Calculations on a step running parallel to [011] on Al-terminated (100) terraces of AlNi [Pm$\bar{3}$m] (unreconstructed, one layer high, from the vicinal (5 -1 1) surface with terraces 10.1 Å wide, third lowest-energy edge termination in PBEsol at midway chemical potentials, whose least coordinated atom is Al with 4 neighbours, with 1 more Al atom per period than the crystal and its terraces would have, for the Al atom with 13 neighbours within 2.98 Å) with DFT (PBEsol) yield a z − z$_{bulk}$ (z along the outward normal of the vicinal surface) of -0.04 angstrom and an average bond length change relative to bulk of -0.4 %.

Calculations on the [010]-oriented step edge on the (100) face of Cu [Fm$\bar{3}$m] (unreconstructed, one layer high, from the vicinal (701) surface with terraces 12.5 Å wide, for the Cu atom with 11 neighbours within 3.03 Å) with DFT (PBEsol) yield a z − z$_{bulk}$ (z along the outward normal of the vicinal surface) of 0.04 angstrom, an average bond length change relative to bulk of -0.4 % and a centre of the occupied d band (ε$_d$ − E$_F$) of -2.82 eV.

Calculations on the A step (close-packed, with a square microfacet) on the (111) surface of CoSi2 (fluorite structure, unreconstructed, terrace ending in a whole Si-Co-Si layer, one layer high, from the vicinal (113) surface with terraces 5.4 Å wide, second lowest-energy edge termination in PBEsol at midway chemical potentials, whose least coordinated atom is Si with 5 neighbours, stoichiometric, for the Si atom with 9 neighbours within 2.76 Å) with DFT (PBEsol) yield a z − z$_{bulk}$ (z along the outward normal of the vicinal surface) of 0.03 angstrom and an average bond length change relative to bulk of 0.1 %.